SrAl$_2$S$_2$Se$_2$ (space group Cccm, #66) | HSE06 | calculated band-gap energy: 4.41 eV
CaScSe2 (space group P4/mmm) | WC | calculated band-gap energy: 0.00 eV
HfRhAs (space group P$\bar{6}$2m, #189), (10$\bar{1}$0) surface, 22.9 Å film | r²SCAN | calculated band-gap energy: 0.00 eV
Pt$_5$Cu (space group C2/m, #12) | HSE12s | calculated band-gap energy: 0.00 eV
Mg$_2$Zn$_2$Al (space group P4/mbm, #127), (100) surface, 9.9 Å film | N12 | calculated band-gap energy: 0.00 eV
Ni7PdCu4Sn4 (space group Pmmm) | r²SCAN | calculated band-gap energy: 0.00 eV
RaSr2S3 (space group P-3m1) | HISS | calculated band-gap energy: 3.66 eV
MgNiSn$_2$ (space group Cmmm, #65), (100) surface, 4.6 Å film | HSE06 | calculated band-gap energy: 0.00 eV